## the gas-phase dissociation MoH(CO) → MoH + CO
PBE0-D3(BJ)//ωB97X-D3(BJ) results
remark: not checked against measurements
bond cleavage energy at 0 K: 0.99 eV

## the third intermediate in the aqueous cleavage of the Ta-O bond of TaO(OH)2-OTaO(OH)2 (a cluster model of Ta2O5) by HO2⁻ (keeping its O-O bond), 3 further explicit waters, etchant at 1 mol/L, a path on which the metal first binds the new group; at this point: with the bond whole and a new group other than water on the metal
ωB97M-V/SMD//B3LYP-D4 results
Wiberg index of the scissile Ta–O bond to the leaving group: 0.38
q_IAO(central Ta): 1.94 e
IAO partial charge of the leaving oxygen atom: -0.81 e

## clean Mo(110), C atom (bonded to 3 H and C) of intact adsorbed acetic acid, surface coverage 0.89 nm⁻²
PBEsol ΔSCF on r2SCAN+rVV10 geometries results
C 1s binding energy (referenced to the Fermi level, calibrated to one measured line): 285.07 eV

## PF3* on Si-terminated IrSi(011) (axis setting b < a < c), cell cross-section 1.57 nm^2
RPBE//rev-vdW-DF2 results
remark: not checked against measurements
mean energy of adsorption per adsorbed species at 0.6 nm⁻² (more negative = stronger binding, zero = unbound): -0.70 eV
mean energy of adsorption per adsorbed species at 1.3 nm⁻² (more negative = stronger binding, zero = unbound): -0.71 eV
mean energy of adsorption per adsorbed species at 1.9 nm⁻² (more negative = stronger binding, zero = unbound): -0.70 eV
mean energy of adsorption per adsorbed species at 2.5 nm⁻² (more negative = stronger binding, zero = unbound): -0.70 eV
mean energy of adsorption per adsorbed species at 3.2 nm⁻² (more negative = stronger binding, zero = unbound): -0.60 eV
mean energy of adsorption per adsorbed species at 3.8 nm⁻² (more negative = stronger binding, zero = unbound): -0.52 eV

## gas-phase dissociation Mo(NtBu)(NH2)⁻ → Mo(NtBu)⁻ + NH2
ωB97M-V//ωB97X-D3(BJ) results
remark: not checked against measurements
dissociation energy at 0 K: 4.08 eV

## Si(100) (2×1) dimer surface, one OH and one H per dimer, OH on the same-side atom of successive dimers, reaction O-H* + O-Hf(NEtMe)3* → (O)2Hf(NEtMe)2* + HNEtMe (later ligand exchange; following O-H* + Hf(NEtMe)4 → O-Hf(NEtMe)3* + HNEtMe; the grafted Hf is bonded to one O of the surface), periodic surface cell, 1.18 nm²
RPBE//r2SCAN+rVV10 results
remark: not checked against measurements
E_rxn to the isolated products, best site sampled: -0.95 eV

## atomic H adsorbed on bare anatase TiO2(001), coverage of 0.78 nm⁻²
r2SCAN+rVV10 results
remark: a self-trapped state could be lower; the gap nearly closes, so it's sensitive to the cell and method; the real surface's reconstruction is left out
net atoms-in-molecules (Bader) charge on the adsorbate: 0.58 e
vacuum energy level shift on adsorption: -0.20 eV
size of the Hirshfeld-partitioned spin moment on the adsorbed species: 0.00 μB

## the reaction Al(CH3)* → Al* + CH3* on Co(0001)
rev-vdW-DF2 results
breaking Al-C bond distance at the TS: 2.34 Å
abs(ν_imag) at the TS, rigid slab: 108 1/cm
transition-state net Bader charge of the adsorbate: 0.59 e
ZPE correction to Ea,fwd: -0.05 eV

## aqueous cleavage of the Si-H bond of Si(OSiH3)3-H (a cluster model of silicon's native oxide) by water, 3 additional explicit water molecules, pure water, associative mechanism
DLPNO-CCSD(T)/CBS//B3LYP-D4 plus ωB97M-V/SMD solvation results
remark: this method missed its lab check; the change with temperature is unreliable
log10 of the per-bond transition state theory rate in s⁻¹ at 80 °C in pure H2O: -7.0
log10 of the per-bond transition state theory rate in s⁻¹ at 160 °C in pure H2O: -5.1

## pseudomorphic Ir/Nb(110)
RPBE results
remark: the same calculation in r2SCAN+rVV10 missed its lab check on wetting
energy change per atom on transferring metal from its unstrained bulk to monolayer 1 (negative when it wets): -0.36 eV
ΔE per atom for adding monolayer 2 from unstrained bulk metal: 0.72 eV
ΔE per atom for adding monolayer 3 from unstrained bulk metal: 0.32 eV
γ(1 ML/substrate) − γ(bare substrate), with μ_metal = E_bulk: -0.74 J/m²
adsorption energy per atom of the first monolayer, free-atom reference (positive = exothermic): 6.89 eV
energy change per atom on swapping the first monolayer with the substrate's outermost layer: 0.02 eV

## clean Ru(0001), surface Ru atom (bonded to 9 Ru, and to Si of the adsorbate; level with the adsorbate-free surface's top heavy atom; one of 2 alike) beside reacted SiI4 (split into Si (on Ru) and 4 × I (on Ru)), surface coverage 0.99 nm⁻²
RPBE ΔSCF on r2SCAN+rVV10 geometries results
remark: its lab check passed, but had no case like this; other products may be lower
Ru 3d5/2 binding energy (referenced to the Fermi level, calibrated to one measured line): 279.54 eV
EB(Ru 3d5/2) − EB(substrate Ru 3d5/2): -0.45 eV

## surface reaction Mo(NH2)Cl(ads) → Mo(NH2)(ads) + Cl(ads) on the Mo/N-terminated (001) plane of β-Mo2N
RPBE//rev-vdW-DF2 results
remark: the program warned about an electronic state; the top lies below the separated reactants or products
activation energy from the adsorbed reactant: 0.83 eV

## wurtzite Zn0.67Mg0.33O:Y with 4.17% cation-site substitution and 2.08% of cation sites vacant for charge compensation, unstressed single-domain crystal, disorder represented by a single Zn29Mg16Y2O48 quasirandom cell
DFT-HSE06 results
remark: the same calculation in r2SCAN+rVV10 missed its lab check
piezoelectric strain coefficient d33: 17.0 pm/V
piezoelectric strain coefficient d31: -6.8 pm/V
piezoelectric strain coefficient d15: -7.6 pm/V
clamped-film piezoelectric coefficient d33,f along c: 9.28 pm/V

## gas-phase dissociation WO2(OEt)2⁻ → WO2(OEt)⁻ + OEt
ωB97M-V//ωB97X-D3(BJ) results
remark: not checked against measurements; a structure keeps a stray imaginary mode
dissociation energy at 0 K: 3.41 eV

## non-crystalline InGaZnO4, H atom (neighbours Zn at 1.70 Å (which has 3 O), Zn at 1.99 Å (3 O), In at 2.07 Å (5 O); nearest O at 2.62 and 2.73 Å) at an O vacancy holding one H (charge +1; as H on metal; the missing O was bonded to 1 In and 3 Zn; nearest metals Zn at 1.8 Å, Zn at 2.0 Å, In at 2.2 Å, Zn at 2.6 Å and Ga at 3.3 Å)
HSE06 on r2SCAN geometries results
remark: such values missed their lab check, which had only other elements; a learned potential made the glass
²H C_Q: -0.038 MHz
electric-field-gradient (EFG) asymmetry η: 0.64

## potassium–lutetium neutral-atom pair in isolation, lowest potential curve found, separated-atom asymptote set to zero
scalar-relativistic PBE0 results
remark: not checked against measurements
interaction energy at a separation of 0.3 Å: 7803.2 eV
interaction energy at a separation of 0.35 Å: 5197.9 eV
interaction energy at a separation of 0.4 Å: 3582.9 eV
interaction energy at a separation of 0.45 Å: 2507.1 eV
interaction energy at a separation of 0.5 Å: 1786.5 eV
interaction energy at a separation of 0.6 Å: 973.7 eV